Compound  Case  Theory  Remark  Surface deformation energy [eV]  Energy cost of distorting the adsorbate from its free geometry to its adsorbed geometry [eV]  Interaction energy of the strained adsorbate and surface in the distortion/interaction analysis [eV]  Dispersion component of the adsorption energy from the nonlocal correlation functional [eV]  ΔZPVE upon adsorption [eV]  Highest harmonic ν̃ of the adsorbate [cm-1]
N2 adsorbed on amorphous Al2O3 with 7.2 F per nm²  coverage 0.90 per nm², intact  r²SCAN+rVV10  one small patch, and a learned potential made the glass; the surface is metastable, as it has a lower form  0.09  0.00  -0.49  -0.09  0.05  2448